Computed values

When Cu4Ag2Al9 (space group #12) (+1.5% uniaxial strain along [010]) is calculated with optB86b-vdW, the mean density of states in a window of roughly ±0.4 eV centred on E_F is 0.323 states/eV per atom.
We ran MS-B86bl on CaFeSb2 (space group #129) and found that its magnetization M is 0.00 Bohr magnetons per atom.